First-principles data

We ran DD-PBE0 on O_i in a-In-Ga-O (In:Ga = 1:5) (at a site where it rests at charge 0 as a peroxide ion, with O bonded to Ga at 1.88 Å, Ga at 1.96 Å, and O bonded to Ga at 1.87 Å) (remark: a learned potential made the glass; not checked against measurements, and a related check on crystals missed; one site in one model) and found that its (2-/0) level's depth below the conduction band minimum is 1.68 eV and its (2-/0) level relative to the valence band maximum is 2.30 eV.
We ran r²SCAN+rVV10 on the reaction O(surface) + F2(g) → 2 F(surface) + 1/2 O2(g) on reorganized amorphous Al2O3 surface with F after removal of 5.4 O/nm² and addition of 2 F in place of each (1.11 nm² cell) (remark: not checked against measurements; a rebuilt layer, which a real surface needn't reach; one patch of a glass that a learned potential made) and found that its mean differential reaction energy over the range from zero to this coverage is -4.73 eV.